DFT results

HSE06 run on dipraseodymium trioxide (P-3m1, no. 164), -0.5% uniaxial strain along [0001] finished: largest local spin magnetic moment μ_spin = 1.892 μB
PBE run on HfNi12Al3 (P4/mmm, no. 123) finished: largest local spin magnetic moment μ_spin = 0.280 μB
rev-vdW-DF2 run on MnHfO2Br2 (Cmm2, no. 35) finished: largest local spin magnetic moment μ_spin = 4.350 μB
LAK run on VNbMo2O10 (P4mm, no. 99) finished: largest local spin magnetic moment μ_spin = 0.852 μB